## Ca2SeTe (space group R-3m)
DD-RSH-CAM results
calculated electronic band gap: 2.84 eV

## MoAg2 (space group R-3m)
BEEF-vdW results
ΔEf: 0.42 eV/atom